{"compound": "Hf5 N8 Si1", "space_group": "F-43m, no. 216", "method": "PBE", "lowest zone-center optical phonon frequency (negative if imaginary) [cm⁻¹]": 42.48, "Δn (ne − no)": 0.000}
{"compound": "Fe3Ge", "space_group": "Pm-3m", "method": "PW91", "lowest zone-center optical phonon frequency (negative if imaginary) [cm⁻¹]": 164.7}
{"compound": "mercury zinc sulfide (HgZn2S3)", "space_group": "P6_3mc, no. 186", "method": "MACE-MPA-0 (machine-learned potential)", "lowest zone-center optical phonon frequency (negative if imaginary) [cm⁻¹]": 23.71}
{"compound": "magnesium silver bismuth antimonide (Mg4AgBi2Sb3)", "space_group": "Pm, no. 6", "method": "PET-OMAD-S (machine-learned potential)", "lowest zone-center optical phonon frequency (negative if imaginary) [cm⁻¹]": 26.19}
{"compound": "cadmium indium scandium oxide (Cd3InScO6)", "space_group": "R3m, no. 160", "method": "SevenNet-l3i5 (machine-learned potential)", "lowest zone-center optical phonon frequency (negative if imaginary) [cm⁻¹]": -50.46}
{"compound": "cesium sulfide (Cs2S3)", "space_group": "Cmc2_1, no. 36", "system": "+2% biaxial strain parallel to (010)", "method": "LDA", "lowest zone-center optical phonon frequency (negative if imaginary) [cm⁻¹]": 33.95}
{"compound": "CoPdSn4 intermetallic", "space_group": "P4/mmm, no. 123", "method": "MACE-MPA-0 (machine-learned potential)", "lowest zone-center optical phonon frequency (negative if imaginary) [cm⁻¹]": 62.34}
{"compound": "C2 Si9 Sn1", "space_group": "Cm, no. 8", "method": "PET-OMat-S (machine-learned potential)", "lowest zone-center optical phonon frequency (negative if imaginary) [cm⁻¹]": 67.82}
{"compound": "zirconium sulfide (ZrS2)", "system": "2D form, in-plane uniaxial ε = +4.8%, ⊥ shortest lattice translation, other dimensions kept constant", "method": "PBEsol", "lowest zone-center optical phonon frequency (negative if imaginary) [cm⁻¹]": 139.6}
{"compound": "strontium niobium tin oxide (Sr2NbSnO6)", "space_group": "C2/m, no. 12", "method": "SevenNet-l3i5 (machine-learned potential)", "lowest zone-center optical phonon frequency (negative if imaginary) [cm⁻¹]": 75.74}
{"compound": "titanium silicide (TiSi)", "space_group": "Cmmm, no. 65", "method": "PBEsol", "lowest zone-center optical phonon frequency (negative if imaginary) [cm⁻¹]": 147.2}
{"compound": "Mg1 Pb1 S1 Se1", "space_group": "R3m, no. 160", "method": "PET-OMat-S (machine-learned potential)", "lowest zone-center optical phonon frequency (negative if imaginary) [cm⁻¹]": 35.23}